Simulation summary

compound  symmetry  functional  remark  net magnetization [μ_B/atom]
Sc2Fe3Al  P63/mmc  r2SCAN  -  0.00
tetragonal ZrCuSiAs  #129  r2SCAN  -  0.00
tetragonal praseodymium manganese cobalt silicide (Pr$_{2}$Mn$_{3}$CoSi$_{4}$)  #115  r2SCAN  4f moments left out  0.43
Nb2Co3Ga  P63/mmc  r2SCAN  -  1.07